Computed values

| Compound | Symmetry | Case | Functional | Remark | Formation energy [eV] |
|---|---|---|---|---|---|
| monoclinic Nb5SiAs2 | C2/c | neutral antisite arsenic on the silicon sublattice, 32-atom cell, μi = μi(pure element) | r2SCAN+SOC | doubtful: it includes the strain energy of another functional's geometry | 0.88 |
| hexagonal boron nitride | P-6m2 | neutral nitrogen vacancy (site 1 of 2), B-rich case, periodic cell with 48 atoms | PET-OMat-S (machine-learned potential) | doubtful: it includes the strain energy of another functional's geometry | 4.43 |
| triclinic MgAu8Al2 | P-1 | neutral magnesium interstitial, 33-atom cell, μi = μi(pure element) | DFT (PBEsol) | - | -0.59 |
| monoclinic Bi3SbSTe5 | Cm | neutral tellurium vacancy (site 3 of 5), 30-atom cell, μi = μi(pure element) | DFT-LDA | - | 1.60 |
| triclinic Hf3Ta2NbC6 | P-1 | neutral hafnium vacancy (site 1 of 2), 24-atom cell, μi = μi(pure element) | DFT (PBEsol) | - | 7.01 |
| Sr2InAs2 | Cc | neutral As-on-In antisite, 30-atom cell, from the pure elements | r2SCAN+SOC | doubtful: it includes the strain energy of another functional's geometry | 0.32 |
| SnSiO3 | R-3 | neutral O interstitial, 30-atom cell, from the pure elements | HSE06 hybrid DFT | doubtful: it includes the strain energy of another functional's geometry | -0.69 |
| hexagonal CaRh3Sn2 | P6mm | neutral antisite tin on the rhodium sublattice, 36-atom cell, μi = μi(pure element) | HSE06 hybrid DFT | doubtful: it includes the strain energy of another functional's geometry | 1.24 |
| tetragonal SrRuCoAs2 | I-4m2 | neutral antisite ruthenium on the cobalt sublattice, 25-atom cell, μi = μi(pure element) | DFT (PBEsol) | - | -0.04 |
| tetragonal Pd12CuSn3 | P4/mmm | neutral antisite copper on the tin sublattice (site 2 of 2), 32-atom cell, μi = μi(pure element) | HSE06 hybrid DFT | doubtful: it includes the strain energy of another functional's geometry | 2.17 |
| monoclinic InAl5P5Sb | Cm | neutral antisite antimony on the aluminum sublattice (site 4 of 5), 36-atom cell, μi = μi(pure element) | optPBE-vdW | - | 2.38 |
| monoclinic TaW2MoAs6 | Cm | neutral tungsten vacancy (8-fold site), 30-atom cell, μi = μi(pure element) | r2SCAN+SOC | doubtful: it includes the strain energy of another functional's geometry | 2.05 |
| hexagonal LaNi6Si4 | P-6m2 | neutral nickel vacancy (12-fold site), 33-atom cell, μi = μi(pure element) | DFT (PBEsol) | - | 1.66 |
| rhombohedral PbCdSeTe | R3m | neutral antisite tellurium on the lead sublattice, 28-atom cell, μi = μi(pure element) | MS1 | doubtful: it includes the strain energy of another functional's geometry | 2.56 |
| monoclinic Ti4TaRu3Cu2 | Cm | neutral antisite titanium on the ruthenium sublattice (next to 3 Ta and 5 Ti), 30-atom cell, μi = μi(pure element) | DFT (PBEsol) | - | 1.41 |
| monoclinic TlZnCl3 | C2/m | neutral zinc vacancy, 30-atom cell, μi = μi(pure element) | r2SCAN meta-GGA | doubtful: it includes the strain energy of another functional's geometry | 5.04 |
| cubic Sr3LaFe4O12 | Im-3m | neutral nitrogen at an interstitial site, 40-atom cell, μi = μi(pure element) | r2SCAN meta-GGA | - | 5.48 |
| monoclinic AgSn2Sb3 | Cc | neutral antisite silver on the tin sublattice (site 2 of 2), 36-atom cell, μi = μi(pure element) | MACE-MPA-0 (machine-learned potential) | - | 0.30 |
| tetragonal Ag12GaSn3 | P4/mmm | neutral antisite silver on the tin sublattice (site 1 of 2), 32-atom cell, μi = μi(pure element) | r2SCAN meta-GGA | doubtful | -0.08 |
| MnVP2O8F2 | P-1 | neutral F vacancy, 28-atom cell, from the pure elements | N12 | doubtful: it includes the strain energy of another functional's geometry | 3.02 |
| hexagonal Rb2NaP | P63/mmc | neutral sodium vacancy, 32-atom cell, μi = μi(pure element) | PET-OMat-S (machine-learned potential) | - | 0.94 |
| triclinic TaNb3O10 | P1 | neutral oxygen vacancy (site 9 of 10), 28-atom cell, μi = μi(pure element) | DFT (PBEsol) | doubtful: it relaxed to a cell whose proportions differ from the given one's by over 8% | 5.54 |
| tetragonal ZrGaAl2 | I4/mmm | neutral antisite aluminum on the zirconium sublattice, 36-atom cell, μi = μi(pure element) | r2SCAN+SOC | doubtful: it includes the strain energy of another functional's geometry | 3.15 |
| rhombohedral Ca4PdAu2Ag | R-3m | neutral gold vacancy, 32-atom cell, μi = μi(pure element) | PET-MAD-S 1.6 (machine-learned potential) | - | 1.74 |